First-principles data

Compound  Symmetry  Method  Remark  Calculated Eg [eV]  observed
Sr8Rh3NbO16  I-42m  HSE06 hybrid DFT  -  0.36  -
LaZnSbS  R-3m  HSE06 hybrid DFT  -  0.34  -
La2Nd2O4Se3  Amm2  HSE06 hybrid DFT  4f levels left out  2.16  -
La4Ru3C5  C2/m  r2SCAN meta-GGA  -  0.00  -
Ce2AgS4  Fdd2  HSE06 hybrid DFT  -  0.00  -
Fe2Pt3Zn  P4/mmm  r2SCAN meta-GGA  -  0.00  -
RbAcSe2  R-3m  HSE06 hybrid DFT  -  3.29  -
Ag4Au4In  I4/mmm  r2SCAN meta-GGA  -  0.00  -
Cr2TaS6  C2/m  HSE06 hybrid DFT  -  0.00  -
KAlF4  P4/mmm  HSE06 hybrid DFT  -  9.28  -
CrPoO2  R-3m  r²SCAN+U  -  0.00  -
Cs2LiRhCl6  P-3m1  r²SCAN+rVV10  -  2.07  -
CaNi2F6  P-31m  HSE06 hybrid DFT  -  6.37  -
Ra2SrCl6  Immm  r²SCAN+rVV10  -  5.64  -
BiAsO3  P21/m  HSE06 hybrid DFT  -  2.56  -
Rb2LiGdF6  Fm-3m  HSE06 hybrid DFT  -  8.89  -
AcAsSe  P4/nmm  HSE06 hybrid DFT  -  0.00  -
CdI2-type hafnium(IV) sulfide  -  GW (G0W0@r²SCAN)  -  2.21  band gap = 1.9 eV
VW2Te2Se4  P3m1  r²SCAN+rVV10  -  0.00  -
RbAgRuCl6  C2  HSE06 hybrid DFT  -  1.42  -
NiSn2F6  C2/c  HSE06 hybrid DFT  -  4.33  -
CsNiRuBr6  P312  HSE06 hybrid DFT  -  1.96  -
Cs4EuMg3F12  R-3m  HSE06 hybrid DFT  -  3.10  -
RbPaBi2  R-3m  HSE06 hybrid DFT  -  1.23  -
Ba4SiSeI2  P2/m  HSE06 hybrid DFT  -  0.33  -
Li6CrBr8  I4/mmm  HSE06 hybrid DFT  -  2.57  -
Rb4OICl  Cmcm  HSE06 hybrid DFT  -  1.88  -
vanadium aluminium carbide  R3m  r2SCAN meta-GGA  -  0.00  V2AlC (MAX phase, P63/mmc): band gap = 0 eV (a metal, no gap)
Ca2Au3Sn  Fmmm  r2SCAN meta-GGA  -  0.00  -
Hf6NiGa2  P-62m  r2SCAN meta-GGA  -  0.00  -
Ti6IrSn2  P-62m  r2SCAN meta-GGA  -  0.00  -
SrMgCo2F8  P2/m  r²SCAN+U  -  4.03  -